First-principles data

[DFT (r2SCAN)] Mg3Ag4Al in I4/mmm: interband ε2 (0.5 eV) = 75, interband ε2 (0.75 eV) = 31, interband ε2 (1 eV) = 16, interband ε2 (1.25 eV) = 11, interband ε2 (1.5 eV) = 8.2, interband ε2 (2 eV) = 25
[r2SCAN+U+rVV10] SrMn3I8 in R-3m: mean Bader charge (Sr) = 1.51 e, mean Bader charge (Mn) = 1.22 e, mean Bader charge (I) = -0.65 e
[DFT (r2SCAN)] Ti2Au6Zn in C2/m: electrons per atom (filled shells, Ti 3d) = 2.9, band centre from the Fermi level (filled shells, Ti 3d) = -2.17 eV, electrons per atom (filled shells, Au 5d) = 9.6, band centre from the Fermi level (filled shells, Au 5d) = -5.06 eV, electrons per atom (filled shells, Zn 3d) = 10, band centre from the Fermi level (filled shells, Zn 3d) = -7.62 eV
[DFT (r2SCAN)] FeIrAl2 in Fm-3m: reflectance (450 nm) = 46 %, reflectance (550 nm) = 56 %, reflectance (633 nm) = 53 %, reflectance (650 nm) = 53 %